Simulation summary

Crystal, Symmetry, Case, Theory, Remark, Result
AgAt (silver astatide), No. 216, "(110) surface plane, 14.1 Å thick", HISS, "doubtful: the cells may differ in a second way, such as a distortion that only some of them made, so their differences needn't come from the stated change", CBM depth below vacuum 4.45 eV
Ga₃AlBAs₅(010) surface, No. 8, 7.7 Å thick, sX-LDA, -, calculated lowest direct band-gap energy E_dir 1.333 eV
Bi₂Sb₂S₂Te₃Se, No. 8, -, PET-OMat-S+D3(BJ) (machine-learned potential), -, arithmetic mean of the Voigt and Reuss shear moduli 16.96 GPa; Young's modulus (Voigt–Reuss–Hill average) 43.35 GPa; max. Γ phonon freq. (computed cell) 213.5 1/cm; ΔH_mix relative to BiSbSTe₂ (Cm) and BiSbSSe₂ (Cm) 11.05 meV per atom; ν (Hill average) 0.278
rhodium nickel silicide RhNi₃Si₂, No. 26, "(110) surface plane, 9.6 Å thick", r2SCAN meta-GGA, -, vacuum work function 4.70 eV